Calculated properties

1. RbGaBr$_6$ [P1, #1], Te on the Br site (Te$_\text{Br}$) (site 3 of 6), 1 in 18: r²SCAN cell spin magnetic moment 1 Bohr magnetons, maximum site-projected spin moment 0.473 Bohr magnetons
2. LaMn$_2$Al$_2$C [P4/mmm, #123], neutral La-site vacancy (V$_\text{La}$), 24-atom cell: HSE (remark: doubtful) cell spin magnetic moment 21.34 Bohr magnetons
3. cubic NaO$_3$Cl, Sr on the Na site (Sr$_\text{Na}$), 1 in 8: r²SCAN cell spin magnetic moment 1 Bohr magnetons, maximum site-projected spin moment 0.076 Bohr magnetons
4. TiMnCoSn [F-43m], neutral Mn-on-Co antisite, 32-atom cell: r²SCAN (remark: doubtful: the moment doesn't fit the electron count, so bands are partly filled on this k-mesh) cell spin magnetic moment 26.17 Bohr magnetons, maximum site-projected spin moment 3.309 Bohr magnetons
5. Al$_4$NP$_2$As [Pmm2, #25], neutral P-site vacancy (V$_\text{P}$) (site 2 of 2), 32-atom cell: vdW-DF cell spin magnetic moment 1 Bohr magnetons, maximum site-projected spin moment 0.148 Bohr magnetons
6. scheelite hafnium germanate, Ru on the Hf site (Ru$_\text{Hf}$), 12.5% Ru: r²SCAN cell spin magnetic moment 2 Bohr magnetons
7. Ag$_2$SiS$_3$ [P2$_1$/c, #14], Sb on the S site (Sb$_\text{S}$) (site 3 of 3), 1 in 12: GGA-PBEsol (remark: doubtful: the moment doesn't fit the electron count, so bands are partly filled on this k-mesh) cell spin magnetic moment 0.889 Bohr magnetons, maximum site-projected spin moment 0.132 Bohr magnetons
8. Ca$_2$BiTaO$_6$ [R-3, #148], Zr on the Bi site (Zr$_\text{Bi}$), 1 in 4: r²SCAN (remark: doubtful: the moment doesn't fit the electron count, so bands are partly filled on this k-mesh) cell spin magnetic moment 0.852 Bohr magnetons, maximum site-projected spin moment 0.045 Bohr magnetons
9. Ba$_2$ScSbO$_6$ [Fm-3m, #225], P on the O site (P$_\text{O}$), 1 in 24: RS-DDH cell spin magnetic moment 1 Bohr magnetons, maximum site-projected spin moment 0.442 Bohr magnetons
10. NaRhSe$_2$ [R-3m, #166], neutral Rh-on-Na antisite defect (Rh$_\text{Na}$), 28-atom cell: PBEsol+SOC cell spin magnetic moment 1.98 Bohr magnetons, maximum site-projected spin moment 1.076 Bohr magnetons, largest single-atom μ$_{orb}$ (magnitude) 0.258 Bohr magnetons
11. Co3Ni5Cu2 [P3m1], Al substituting for Ni (site 5 of 5), 20% Al: DFT-LDA (remark: doubtful) cell spin magnetic moment 6.779 Bohr magnetons
12. Ca$_2$Mn$_2$O$_2$SSe [P1, #1], Fe on the Mn site (Fe$_\text{Mn}$) (9-fold site), 1 in 8: r²SCAN cell spin magnetic moment 1 Bohr magnetons, maximum site-projected spin moment 3.952 Bohr magnetons
13. H$_3$OBr [R3m, #160], N on the O site (N$_\text{O}$), 1 in 9: rVV10 cell spin magnetic moment 1 Bohr magnetons
14. ReSSe [I-4m2, #119], N on the S site (N$_\text{S}$), 1 in 8: HSE (remark: doubtful) cell spin magnetic moment 0.000 Bohr magnetons, maximum site-projected spin moment 0.000 Bohr magnetons
15. trirutile MgBi$_2$O$_6$, Sc on the Bi site (Sc$_\text{Bi}$), 1 in 8: DFT-LDA cell spin magnetic moment 0.000 Bohr magnetons, maximum site-projected spin moment 0.000 Bohr magnetons
16. K2B2ZrO6 [R-3m], Sr substituting for K, 1 in 8: GGA-PBEsol (remark: doubtful) cell spin magnetic moment 0.109 Bohr magnetons, maximum site-projected spin moment 0.025 Bohr magnetons